When cubic SnPt4Ca (F-43m, cubic) is calculated with r²SCAN, the volume-specific absorption cross-section σ_abs/V of a small sphere in H₂O (400–700 nm) is 13 μm²/μm³ and the volume-specific absorption cross-section σ_abs/V of a small sphere in H₂O (700–1350 nm) is 3.9 μm²/μm³.
We ran r²SCAN on orthorhombic Au5AgMg2 (Pbam, orthorhombic) and found that its volume-specific absorption cross-section σ_abs/V of a small sphere in H₂O (400–700 nm) is 26 μm²/μm³ and its volume-specific absorption cross-section σ_abs/V of a small sphere in H₂O (700–1350 nm) is 1.4 μm²/μm³.